When monoclinic Ge5S2Se2Te(010) [#8] (7.8 Å film) is calculated with HISS+SOC, the E_vac − E_CBM is 3.8 eV.
We ran HSE06 on substitutional Rh on the Sn site (Rh_Sn) in L12 Ni3Sn (1 in 8) and found that its substitutional energy is 2.3 eV.